Computed values

r²SCAN predicts that vacancy-compensated N-doped ZrO2 in the antipolar Pbca phase (anion sites 3.12% N, O sites 1.56% vacant) (clamped to the polar phase's (001) plane at +2% biaxial strain, in its own lowest orientation, Zr32O61N2 cell) (remark: not checked against measurements) has a smallest of the three pseudocubic lattice parameters of 4.979 Å, an intermediate-length cell edge in the pseudocubic setting of 5.176 Å and a longest pseudocubic axis of 5.387 Å. r²SCAN predicts that cation-codoped polar orthorhombic HfO2 containing La (6.25% of cation sites) and Nb (6.25% of cation sites) (clamped to the polar phase's (001) plane at +2% biaxial strain, in its own lowest orientation, one quasi-random Hf28La2Nb2O64 cell) (remark: not checked against measurements) has a smallest of the three pseudocubic lattice parameters of 5.019 Å, an intermediate-length cell edge in the pseudocubic setting of 5.172 Å and a longest pseudocubic axis of 5.382 Å. r2SCAN+rVV10 predicts that Pca2₁ Hf0.5Zr0.5O2 with 3.12% Ba on cation sites, compensated by vacancies on 1.56% of O sites (clamped to the polar phase's (111) plane at 0% biaxial strain, in its own lowest orientation, one quasi-random Zr16Hf15BaO63 cell) (remark: not checked against measurements) has a smallest of the three pseudocubic lattice parameters of 5.044 Å, an intermediate-length cell edge in the pseudocubic setting of 5.086 Å and a longest pseudocubic axis of 5.270 Å. r²SCAN predicts that HfO2 in the tetragonal P42/nmc phase with 12.5% cerium substitution on the cation sublattice (clamped to the polar phase's (001) plane at -2% biaxial strain, in its own lowest orientation, one quasi-random Hf28Ce4O64 cell) (remark: not checked against measurements; the tetragonal cell is distorted, and is tetragonal only on average) has a smallest of the three pseudocubic lattice parameters of 4.983 Å, an intermediate-length cell edge in the pseudocubic setting of 5.183 Å and a longest pseudocubic axis of 5.305 Å. r2SCAN+rVV10 gives tetragonal (P42/nmc) Hf0.5Zr0.5O2 with C on 1.56% of the anion sites and compensating vacancies on 1.56% of the O sites (stress-free, one quasi-random Hf16Zr16CO62 cell) (remark: not checked against measurements) a smallest of the three pseudocubic lattice parameters of 5.080 Å, an intermediate-length cell edge in the pseudocubic setting of 5.081 Å and a longest pseudocubic axis of 5.170 Å. LDA predicts that HfO2 + 9.38 at.% Al + 9.38 at.% P (cation basis), orthorhombic Pbca, antipolar (stress-free, one quasi-random Hf26Al3P3O64 cell) (remark: not checked against measurements) has a smallest of the three pseudocubic lattice parameters of 4.890 Å, an intermediate-length cell edge in the pseudocubic setting of 5.045 Å and a longest pseudocubic axis of 5.129 Å. r2SCAN+rVV10 gives tetragonal (P42/nmc) Hf0.5Zr0.5O2:Sc,Cl with Sc at a cation-site fraction of 6.25% and Cl at an anion-site fraction of 3.12% (stress-free, one quasi-random Hf15Zr15Sc2O62Cl2 cell) (remark: not checked against measurements; the tetragonal cell is distorted, and is tetragonal only on average) a smallest of the three pseudocubic lattice parameters of 5.111 Å, an intermediate-length cell edge in the pseudocubic setting of 5.127 Å and a longest pseudocubic axis of 5.227 Å. r2SCAN+rVV10 predicts that La-doped antipolar orthorhombic Pbca Hf0.5Zr0.5O2 with 12.5% La on the cation sites and 3.12% charge-compensating O vacancies on the O sites (clamped to the polar phase's (111) plane at +2% biaxial strain, in its own lowest orientation, one quasi-random Hf14Zr14La4O62 cell) (remark: not checked against measurements) has a smallest of the three pseudocubic lattice parameters of 5.129 Å, an intermediate-length cell edge in the pseudocubic setting of 5.200 Å and a longest pseudocubic axis of 5.317 Å.